First-principles data

Formula	Case	Theory	Remark	Result
a-SiO2 at a surface coverage of 4.1 OH/nm²	reaction O-H* + O-Al(NMe2)2* → (O)2Al(NMe2)* + HNMe2 (later ligand exchange; following O-H* + Al(NMe2)3 → O-Al(NMe2)2* + HNMe2; the grafted Al is bonded to one O and one OH of the surface), 1.45 nm² cell	r²SCAN+rVV10	this method missed its lab check on barriers; may be largely strain; one patch of a glass that a learned potential made	ETS − EIS (activation barrier from the start of the path) 0.20 eV; reverse activation barrier Ea,r with respect to the adsorbed products 0.68 eV
otherwise H-covered Si(001)-2×1 with rebonded SB steps	reaction SiH3Cl(g) → SiH2Cl* + H* (dissociative adsorption) at the two atoms of the upper terrace's last dimer (bare Si and bare Si), 4.73 nm² cell	HSE06-D3(BJ)//r²SCAN+rVV10 with a CCSD(T) cluster correction	r2SCAN+rVV10 missed its lab check on barriers	activation energy with respect to the adsorbed reactant 0.52 eV; TS energy vs. separated reactants 0.16 eV; reverse activation barrier Ea(rev) 2.37 eV; overall energy barrier (largest rise from any state to a later one) 0.52 eV
hydrogen-terminated germanium (111) with one Ge-H bond per top-layer atom	etch step (*Ge)GeF3 + H2O(g) → *GeH + GeF3(OH)(g) (H2O breaking the last Ge-Ge back bond; once the site has reacted with 2 HF), 1.25 nm² cell	r²SCAN+rVV10	this method missed its lab check on barriers	reaction barrier measured from the adsorbed initial state 2.00 eV; ETS (relative to separated reactants) 1.67 eV
β-Si3N4(10-10) with 4.5 NH2 and 4.5 NH per nm²	etch step (*N)3Si(NH2) + HF(g) + NH3(g) → (*N)3SiF + NH3(g) + NH3(g) (HF replacing NH2, with NH3 as the proton's relay), 1.32 nm² cell	HSE06-D3(BJ)//r²SCAN+rVV10 with a ωB97M-V cluster correction	r2SCAN+rVV10 missed its lab check on barriers	reaction barrier measured from the adsorbed initial state 0.77 eV
hydroxylated alpha-Al2O3 (0001) surface with 15.3 bridging OH groups per square nanometre	reaction O-AlEt2* + H2O2 → O-AlEt(OEt)* + H2O (oxidant's insertion; following O-H* + AlEt3 → O-AlEt2* + C2H6; the grafted Al is bonded to one O and one OH of the surface), 1.37 nm² cell	RPBE//r²SCAN+rVV10	not checked against measurements	activation energy with respect to the adsorbed reactant 0.62 eV; TS energy vs. separated reactants 0.33 eV; Eb,rev referenced to the adsorbed products 4.49 eV; overall activation energy, largest rise from any state to a later one, with desorption included 0.62 eV